{"compound": "a shorted capacitor of wurtzite Al0.67Sc0.33N (0001) between Pt(111) electrodes", "system": "8 cation planes thick, ordered alloy with zigzag chains of the rarer cation, fcc Pt strained to fit the film, abrupt single-domain model, with Sc in place of all the outermost cations at its top interface, polarized away from the top interface", "method": "spin-polarized r2SCAN+rVV10 on geometries relaxed without spin", "remark": "the same calculation in HSE06 missed its lab check", "n-type SBH (polarization away from the interface) [eV]": 2.29, "n-type SBH (polarization into the interface) [eV]": 2.11, "hole barrier height for polarization directed away from the interface [eV]": 0.87, "Φp (P pointing toward the interface) [eV]": 1.05}
{"compound": "orthorhombic (Pca2_1) ZrO2(001) ferroelectric capacitor with Ti-terminated TiN(111) electrodes at zero bias", "system": "8 cation planes thick, rock-salt TiN strained to fit the film, abrupt single-domain model, polarization counted from cubic fluorite, with 1/2 O removed for each outermost cation at its top interface, polarized toward the top interface", "method": "PBEsol on r2SCAN+rVV10 geometries", "remark": "the same calculation in HSE06 missed its lab check; a band edge is near the Fermi level in r2SCAN+rVV10, so carriers may spill into the film; electrons in the film probably pin an interface's barrier", "n-type SBH (polarization away from the interface) [eV]": 0.73, "n-type SBH (polarization into the interface) [eV]": 0.24, "hole barrier height for polarization directed away from the interface [eV]": 3.13, "Φp (P pointing toward the interface) [eV]": 3.63}
{"compound": "shorted MFM stack of NbN(110)/o-Hf0.5Zr0.5O2(001) (Pca21)/NbN(110)", "system": "8-cation-layer ordered-alloy film, NaCl-type NbN coherently strained to it, single domain, atomically abrupt interfaces, cubic fluorite as the polarization reference", "method": "TASK on r2SCAN+rVV10 geometries", "remark": "the same calculation in HSE06 missed its lab check", "n-type SBH (polarization into the interface) [eV]": 0.51}
{"compound": "orthorhombic (Pca2_1) Hf0.5Zr0.5O2(001) ferroelectric capacitor with O-terminated IrO2(100) electrodes at zero bias", "system": "8 cation planes thick, ordered alloy, rutile IrO2 strained to fit the film, abrupt single-domain model, polarization counted from cubic fluorite, with 1/2 N added for each outermost cation at its top interface, polarized toward the top interface", "method": "TASK on r2SCAN+rVV10 geometries", "remark": "the same calculation in HSE06 missed its lab check", "n-type SBH (polarization away from the interface) [eV]": 4.14, "n-type SBH (polarization into the interface) [eV]": 3.25, "hole barrier height for polarization directed away from the interface [eV]": 1.15, "Φp (P pointing toward the interface) [eV]": 2.04}
{"compound": "shorted metal-ferroelectric-metal structure of Pca2_1 Hf0.5Zr0.5O2(111) with Ru(0001) as top and bottom electrodes", "system": "6 cation planes thick, ordered alloy, hcp Ru strained to fit the film, abrupt single-domain model, polarization counted from cubic fluorite, with Ge in place of all the outermost cations at its top interface, polarized away from the top interface", "method": "LDA on r2SCAN+rVV10 geometries", "remark": "the same calculation in HSE06 missed its lab check", "n-type SBH (polarization away from the interface) [eV]": 2.11, "n-type SBH (polarization into the interface) [eV]": 1.70, "hole barrier height for polarization directed away from the interface [eV]": 1.77, "Φp (P pointing toward the interface) [eV]": 2.17}
{"compound": "shorted metal-ferroelectric-metal structure of Pca2_1 Hf0.5Zr0.5O2(001) with W(110) as top and bottom electrodes", "system": "8 cation planes thick, ordered alloy, bcc W strained to fit the film, single domain, polarization counted from cubic fluorite, with Ge in place of all the outermost cations at its top interface, polarized away from the top interface", "method": "r2SCAN+rVV10", "remark": "the same calculation in HSE06 missed its lab check; an interface reacted", "n-type SBH (polarization away from the interface) [eV]": 2.72, "n-type SBH (polarization into the interface) [eV]": 2.05, "hole barrier height for polarization directed away from the interface [eV]": 1.93, "Φp (P pointing toward the interface) [eV]": 2.59}
{"compound": "Au(001) top electrode / P4mm BaTiO3(001) / SrO-terminated SrRuO3(001) bottom electrode stack under short-circuit conditions", "system": "N = 17 cation planes, TiO2 termination, cubic-perovskite SrRuO3 and fcc Au strained into registry with the film, abrupt monodomain model, down-polarized", "method": "LDA on r2SCAN+rVV10 geometries", "remark": "the same calculation in HSE06 missed its lab check; sensitive to the k-mesh; a band edge is near the Fermi level in r2SCAN+rVV10, so carriers may spill into the film", "n-type SBH (polarization away from the interface) [eV]": 0.04, "n-type SBH (polarization into the interface) [eV]": -0.02, "hole barrier height for polarization directed away from the interface [eV]": 1.74, "Φp (P pointing toward the interface) [eV]": 1.80}
{"compound": "a shorted capacitor of tetragonal (P4mm) PbTiO3 (001) on SrO-ended SrRuO3(001) and under SrO-ended SrVO3(001)", "system": "17 cation planes thick, ending in TiO2, cubic perovskite SrRuO3 and cubic perovskite SrVO3 strained to fit the film, abrupt single-domain model, polarized away from the top interface", "method": "r2SCAN+rVV10", "remark": "the same calculation in HSE06 missed its lab check; carriers spilled into the film in r2SCAN+rVV10, so barriers and fields reflect a pinned band edge, not the interface", "n-type SBH (polarization away from the interface) [eV]": 0.98, "n-type SBH (polarization into the interface) [eV]": -0.29, "hole barrier height for polarization directed away from the interface [eV]": 0.98, "Φp (P pointing toward the interface) [eV]": 2.25}